Computed values

* orthorhombic Si2CN4 (silicon carbodiimide nitride) in No. 41, Ti_i: r2SCAN meta-GGA Ti–N nearest-neighbour bond length for charge -3 2.02 Å